Calculated properties

PW91 run on zinc(II) oxide (#131) (remark: doubtful) finished: D(E) averaged from about 0.2 eV below to about 0.2 eV above E_F = 0.039 states/eV per atom
PET-OMAD-S (machine-learned potential) run on ordered Sc0.8In0.2N (#166) finished: lowest optical phonon frequency at Γ (imaginary shown as negative) = 99.58 cm-1